Computed values

| compound | system | method | remark | result |
|---|---|---|---|---|
| amorphous HfO2 with 6.7 OH per nm² | dimethylbis(methylcyclopentadienyl)hafnium adsorbed on a full inhibitor layer of aniline (bound by aniline + OH* → C6H6N* + H2O; 4.2 per nm²), 1.19 nm² cell | transition-state theory on r²SCAN+rVV10 | not checked against measurements; crowded by its periodic images; one patch of a glass that a learned potential made; with estimated vibrations | Arrhenius activation energy of molecular desorption (250 °C) 0.60 eV; log10 of the prefactor of molecular desorption in s⁻¹ (250 °C) 18.4; log10 of the rate constant of molecular desorption in s⁻¹ (150 °C) 11.2; log10 of the rate constant of molecular desorption in s⁻¹ (250 °C) 12.6 |
| amorphous SiO2 surface with an OH density of 4.1 nm⁻² | diethylzinc adsorbed on a full inhibitor layer of (dimethylamino)trimethylsilane (bound by SiMe3(NMe2) + H* → SiC3H9* + C2H7N; 2.8 per nm²), less one molecule per cell,, 1.45 nm² supercell | transition-state theory on optB88-vdW//r²SCAN+rVV10 | not checked against measurements; one patch of a glass that a learned potential made; the slab has a lower form; with estimated vibrations | Arrhenius activation energy of molecular desorption (250 °C) 0.79 eV; log10 of the rate constant of molecular desorption in s⁻¹ (150 °C) 7.6; log10 of the rate constant of molecular desorption in s⁻¹ (250 °C) 9.4; log10 of the rate constant of molecular desorption in s⁻¹ (350 °C) 10.6 |
| hydroxylated (-111) surface of monoclinic ZrO2, with 4.5 bridging OH groups per nm² | MoCl5 adsorbed on a full inhibitor layer of aniline (bound by aniline + OH* → C6H6N* + H2O; 2.3 per nm²), 1.33 nm² supercell | transition-state theory on rev-vdW-DF2//r²SCAN+rVV10 | not checked against measurements; with estimated vibrations | Arrhenius activation energy of molecular desorption (400 °C) 1.42 eV; log10 of the rate constant of molecular desorption in s⁻¹ (250 °C) 3.5; log10 of the rate constant of molecular desorption in s⁻¹ (400 °C) 6.6; log10 of the rate constant of molecular desorption in s⁻¹ (550 °C) 8.5 |
| amorphous Si3N4 with surface densities of 4.3 NH2 and 4.3 NH per nm² | MoO2Br2 adsorbed on a full inhibitor layer of acetylacetone (enol) (bound by Hacac + NH2* → C5H7O2* + NH3; 3.4 per nm²), 1.16 nm² supercell | transition-state theory on optB88-vdW//r²SCAN+rVV10 | not checked against measurements; one patch of a glass that a learned potential made; the slab has a lower form; with estimated vibrations | Arrhenius activation energy of molecular desorption (400 °C) 0.96 eV; log10 of the rate constant of molecular desorption in s⁻¹ (250 °C) 8.0; log10 of the rate constant of molecular desorption in s⁻¹ (400 °C) 10.1; log10 of the rate constant of molecular desorption in s⁻¹ (550 °C) 11.4 |
| bare Ru(0001) | (cyclopentadienyl)trimethoxohafnium adsorbed on a full inhibitor layer of bis(dimethylamino)dimethylsilane (bound by SiMe2(NMe2)2 → SiC6H17N2* + ½ H2; 1.9 per nm²), 1.57 nm² cell | transition-state theory on optB88-vdW//r²SCAN+rVV10 | not checked against measurements; with estimated vibrations | Arrhenius activation energy of molecular desorption (250 °C) 0.79 eV; log10 of the rate constant of molecular desorption in s⁻¹ (150 °C) 8.9; log10 of the rate constant of molecular desorption in s⁻¹ (250 °C) 10.7; log10 of the rate constant of molecular desorption in s⁻¹ (350 °C) 11.9 |
| bare Mo(110) surface | bis(2,4-dimethylpentadienyl)ruthenium adsorbed, 1.12 nm² supercell | transition-state theory on r²SCAN+rVV10 | the adsorbed molecule has a nearly broken bond | Arrhenius activation energy of molecular desorption (250 °C) 5.04 eV; log10 of the prefactor of molecular desorption in s⁻¹ (250 °C) 20.4; log10 of the rate constant of molecular desorption in s⁻¹ (150 °C) -39.6; log10 of the rate constant of molecular desorption in s⁻¹ (250 °C) -28.1; log10 of the rate constant of molecular desorption in s⁻¹ (350 °C) -20.3; log10 of the rate constant of molecular desorption in s⁻¹ (450 °C) -14.7 |
| amorphous Al2O3 surface with an OH density of 7.2 nm⁻² | W(CO)6 adsorbed on a full inhibitor layer of (dimethylamino)trimethylsilane (bound by SiMe3(NMe2) + H* → SiC3H9* + C2H7N; 2.7 per nm²), 1.11 nm² supercell | transition-state theory on optB88-vdW//r²SCAN+rVV10 | not checked against measurements; one patch of a glass that a learned potential made; the slab has a lower form; with estimated vibrations | Arrhenius activation energy of molecular desorption (250 °C) 0.72 eV; log10 of the rate constant of molecular desorption in s⁻¹ (150 °C) 7.9; log10 of the rate constant of molecular desorption in s⁻¹ (250 °C) 9.6; log10 of the rate constant of molecular desorption in s⁻¹ (350 °C) 10.7 |
| bare W(110) | tetrakis(dimethylamido)zirconium adsorbed on a full inhibitor layer of bis(dimethylamino)dimethylsilane (bound by SiMe2(NMe2)2 → SiC4H12N* + C2H6N*; 1.3 per nm²), 1.48 nm² cell | transition-state theory on r²SCAN+rVV10 | not checked against measurements; with estimated vibrations | Arrhenius activation energy of molecular desorption (250 °C) 0.68 eV; log10 of the prefactor of molecular desorption in s⁻¹ (250 °C) 19.0; log10 of the rate constant of molecular desorption in s⁻¹ (150 °C) 10.8; log10 of the rate constant of molecular desorption in s⁻¹ (250 °C) 12.4 |
| amorphous TiO2 surface with an OH density of 4.1 nm⁻² | tris(acetylacetonato)ruthenium adsorbed, 1.46 nm² supercell | transition-state theory on optB88-vdW//r²SCAN+rVV10 | not checked against measurements; a lower, reacted state exists; one patch of a glass that a learned potential made | Arrhenius activation energy of molecular desorption (250 °C) 1.58 eV; log10 of the rate constant of molecular desorption in s⁻¹ (150 °C) 1.6; log10 of the rate constant of molecular desorption in s⁻¹ (250 °C) 5.2; log10 of the rate constant of molecular desorption in s⁻¹ (350 °C) 7.7; log10 of the rate constant of molecular desorption in s⁻¹ (450 °C) 9.4 |
| Si0.5Ge0.5(100), with OH on each dimer's Si and H on its Ge, on alternate sides of the row | aniline adsorbed, 1.22 nm² supercell | transition-state theory on optB88-vdW//r²SCAN+rVV10 | not checked against measurements; one random arrangement of the alloy | Arrhenius activation energy of molecular desorption (250 °C) 0.75 eV; log10 of the rate constant of molecular desorption in s⁻¹ (150 °C) 8.6; log10 of the rate constant of molecular desorption in s⁻¹ (250 °C) 10.4; log10 of the rate constant of molecular desorption in s⁻¹ (350 °C) 11.5; log10 of the rate constant of molecular desorption in s⁻¹ (450 °C) 12.3 |
| AlN(0001) with 75% of the surface Al atoms bearing NH2 and 25% bearing NH3 | MoCl5 adsorbed, 1.00 nm² supercell | transition-state theory on optB88-vdW//r²SCAN+rVV10 | not checked against measurements; includes a surface proton's move; the polar slab has an unscreened field | Arrhenius activation energy of molecular desorption (250 °C) 1.14 eV; log10 of the rate constant of molecular desorption in s⁻¹ (150 °C) 6.0; log10 of the rate constant of molecular desorption in s⁻¹ (250 °C) 8.6; log10 of the rate constant of molecular desorption in s⁻¹ (350 °C) 10.3; log10 of the rate constant of molecular desorption in s⁻¹ (450 °C) 11.6 |
| bare Cu(111) surface | 1,3-diisopropylimidazol-2-ylidene adsorbed, 1.48 nm² supercell | transition-state theory on rev-vdW-DF2//r²SCAN+rVV10 | this method missed its lab check on desorption | Arrhenius activation energy of molecular desorption (250 °C) 1.88 eV; log10 of the rate constant of molecular desorption in s⁻¹ (150 °C) -4.5; log10 of the rate constant of molecular desorption in s⁻¹ (250 °C) -0.2; log10 of the rate constant of molecular desorption in s⁻¹ (350 °C) 2.7; log10 of the rate constant of molecular desorption in s⁻¹ (450 °C) 4.7 |
| TiN (100), bare | bis(ethylcyclopentadienyl)ruthenium adsorbed on a full inhibitor layer of aniline (bound by aniline → C6H6N* + ½ H2; 4.5 per nm²), less one molecule per cell,, 1.78 nm² supercell | transition-state theory on r²SCAN+rVV10 | not checked against measurements; its electronic state is in doubt; with estimated vibrations | Arrhenius activation energy of molecular desorption (250 °C) 0.74 eV; log10 of the prefactor of molecular desorption in s⁻¹ (250 °C) 18.2; log10 of the rate constant of molecular desorption in s⁻¹ (150 °C) 9.5; log10 of the rate constant of molecular desorption in s⁻¹ (250 °C) 11.2; log10 of the rate constant of molecular desorption in s⁻¹ (350 °C) 12.3 |
| amorphous WO3 with 4.1 OH per nm² (a model of tungsten's native oxide) | MoCl5 adsorbed on a full inhibitor layer of bis(dimethylamino)dimethylsilane (bound by SiMe2(NMe2)2 + 2 H* → SiC4H13N* + C2H7N; 2.0 per nm²), 1.46 nm² cell | transition-state theory on r²SCAN+rVV10 | not checked against measurements; one patch of a glass that a learned potential made; other bonds change too; with estimated vibrations | Arrhenius activation energy of molecular desorption (400 °C) 0.54 eV; log10 of the prefactor of molecular desorption in s⁻¹ (400 °C) 16.5; log10 of the rate constant of molecular desorption in s⁻¹ (250 °C) 11.3; log10 of the rate constant of molecular desorption in s⁻¹ (400 °C) 12.5 |
| Cu2O(100) with 5.6×10¹⁴ cm⁻² bridging OH (copper native oxide model) | bis(ethylcyclopentadienyl)ruthenium adsorbed on a full inhibitor layer of bis(dimethylamino)dimethylsilane (bound by SiMe2(NMe2)2 + H* → SiC4H12N* + C2H7N; 1.4 per nm²), less one molecule per cell,, 1.43 nm² supercell | transition-state theory on rev-vdW-DF2//r²SCAN+rVV10 | not checked against measurements; with estimated vibrations | Arrhenius activation energy of molecular desorption (250 °C) 0.94 eV; log10 of the rate constant of molecular desorption in s⁻¹ (150 °C) 7.1; log10 of the rate constant of molecular desorption in s⁻¹ (250 °C) 9.2; log10 of the rate constant of molecular desorption in s⁻¹ (350 °C) 10.7 |
| bare Pt(111) | dimethylbis(methylcyclopentadienyl)hafnium adsorbed, 1.07 nm² cell | transition-state theory on optB88-vdW//r²SCAN+rVV10 | not checked against measurements; a lower, reacted state exists; its electronic state is in doubt | Arrhenius activation energy of molecular desorption (250 °C) 1.75 eV; log10 of the rate constant of molecular desorption in s⁻¹ (150 °C) -1.0; log10 of the rate constant of molecular desorption in s⁻¹ (250 °C) 3.0; log10 of the rate constant of molecular desorption in s⁻¹ (350 °C) 5.7; log10 of the rate constant of molecular desorption in s⁻¹ (450 °C) 7.6 |